First-principles data

Q: What does GGA-PBEsol give for O diffusion along the Σ3 (110) twist grain boundary in bcc Mo (remark: the same calculation in r2SCAN missed its lab check; the path in the bulk is nearly flat, and its top is unsure)?
A: The activation energy difference relative to bulk diffusion, along the easiest direction is 0.87 eV and the effective boundary activation energy with segregation, Qgb + E_seg, minus the bulk activation energy (lowest-Q direction) is -0.54 eV.